{"formula": "a-Ag9Ge24Te67", "xc": "r2SCAN+rVV10", "remark": "a learned potential made the glass", "volumetric mass density [g/cc]": 5.884, "Young's modulus [GPa]": 25.542, "mean coordination": 3.093, "avg. bond length [Å]": 2.774, "formation energy E_f [eV per atom]": 0.059}